When ordered Mg0.5Hg0.25Zn0.25S (#121) (+0.75% shear deformation between [100] and [001]) is calculated with DFT (r2SCAN), the directional harmonic mean hole mass ⟨1/mh*⟩⁻¹ is 0.498 m_0, the strain energy Es is 0.128 meV atom⁻¹ and the τ is 0.242 GPa.
When LaSm3N4 (#221) (uniaxial [110] strain of -3.6%, laterally clamped) is calculated with DFT-PBEsol, the mean distance to the closest neighbouring atom is 2.480 Å, the smallest first-neighbour distance of samarium is 2.480 Å and the distance from Sm to its farthest first-shell neighbor is 2.525 Å.